- orthorhombic Au₆Bi₅ in Cmmm, No. 65: DFT (r2SCAN) volume per atom 24.1 A^3/atom
- rhombohedral Ca₈LaPt₆ in R-3, No. 148: DFT (r2SCAN) volume per atom 25.5 A^3/atom